DFT results

[DFT (r2SCAN)] Ti2Nb2C3 in R-3m: average DOS within approximately ±0.2 eV of the Fermi level = 0.546 states/eV per atom
[PET-OMat-S (machine-learned potential)] Lu6MnAs2 in P-62m: elastic modulus C44 = 52.48 GPa, VRH Poisson's ratio = 0.269, polycrystalline longitudinal sound velocity = 3.265 km/s, S-wave velocity of the polycrystalline material = 1.835 km/s, Debye temperature (elastic) = 213.0 K